Simulation summary

C-site N complexed with H in the vicinity of the interface between SiO₂ and basal-plane 4H-SiC, 3.9 Å into the 4H-SiC from interface 1, the Si face, (0001), of 4H-SiC against SiO2; HSE (remark: one site in one model; a metastable level; the passivant doesn't stay bonded at the defect; this method missed its lab check); +1/0 trap level above the valence band edge of 4H-SiC: 0.59 eV